DFT results

monoclinic ordered Ta0.5Nb0.5W (P2/m) (uniaxially strained by +3% along [010]) was studied in MACE-MPA-0 (machine-learned potential), where its energy difference ΔE with respect to the unstrained lattice equals 11.20 meV per atom and its axial stress under uniaxial loading (tensile positive) equals 7.195 GPa. orthorhombic CuGaPCl (I212121) (biaxially strained by -1.5% in the (001) plane, cell otherwise fixed) was studied in PET-OMAD-S (machine-learned potential), where its energy difference ΔE with respect to the unstrained lattice equals 3.712 meV per atom and its mean in-plane stress σ_∥ (positive = tensile) equals -1.969 GPa.